DFT results

Crystal  Symmetry  Method  Remark  Energy of mixing ΔE_mix (reference states: PdNiSn and PdNiGe, both in space group P21/m) [meV per atom]
ordered PdNiSn0.5Ge0.5  P-1  BEEF-vdW  doubtful: it includes the strain energy of another functional's geometry  33.23